Within SevenNet-0 (machine-learned potential), tetragonal Cd$_{4}$Bi$_{2}$O [I4/mmm] (remark: doubtful: it relaxed to a cell whose proportions differ from the given one's by over 8%) is found to have a lowest Γ-point phonon frequency excluding acoustic modes (imaginary reported as negative) of -61.32 cm⁻¹. Within DFT (PBEsol), tetragonal TiMnSb [P4/nmm] is found to have a lowest Γ-point phonon frequency excluding acoustic modes (imaginary reported as negative) of 101.2 cm⁻¹.